Cu11Au7Si2(2 2 -3) surface (space group Cm) by r2SCAN meta-GGA -> γ_surf 1.19 J/m²
Cu3Au2 (space group I4/mmm), (103) surface by r²SCAN+rVV10 -> γ_surf 1.63 J/m²; vs measured: Cu0.6Au0.4 (alloy): mean surface energy = 0.93 J/m² (1123 K)
LaPd2Ga3(21-30) surface (space group P6/mmm) by DFT (PBEsol) -> γ_surf 1.28 J/m²
Eu2Pd3Ag14(01-12) surface (space group R-3m) by r2SCAN meta-GGA -> γ_surf 0.99 J/m²
Ca26ZrC27Se9(11-21) surface (space group P-6m2) by r2SCAN meta-GGA (remark: may be polar) -> γ_surf 0.94 J/m²
Sr9Bi2Te6(0 1 0) surface (space group P-1) by r²SCAN+rVV10 -> γ_surf 0.74 J/m²
Ba2PdHO2 (space group Immm), (112) surface by r²SCAN+rVV10 -> γ_surf 0.81 J/m²
ScTiW2(3 1 1) surface (space group Fm-3m) by r2SCAN meta-GGA (remark: perhaps lowered by a distortion) -> γ_surf 1.43 J/m²
Rh12Pt2As7 (space group R-3), (3-1-21) surface by r2SCAN meta-GGA -> γ_surf 1.51 J/m²
barium hexafluorophosphate(0 0 1) surface (space group P-4m2) by r²SCAN+rVV10 -> γ_surf 0.09 J/m²
Hf3GeSi5(3 3 1) surface (space group Cmcm) by DFT (PBEsol) -> γ_surf 1.65 J/m²
Ni2CuSi(1 1 2) surface (space group I4/mmm), no spin by r2SCAN meta-GGA -> γ_surf 1.62 J/m²
PdPtSe2(0 0 1) surface (space group P4_2/m) by r²SCAN+rVV10 -> γ_surf 0.99 J/m²
PrCuS2(0 1 1) surface (space group P2_1/c) by r2SCAN meta-GGA -> γ_surf 0.59 J/m²
NaBiTeS (space group R3m), (10-14) surface by r²SCAN+rVV10 -> γ_surf 0.37 J/m²
Co21Al2B6 (space group Fm-3m), (110) surface by RPBE -> γ_surf 2.30 J/m²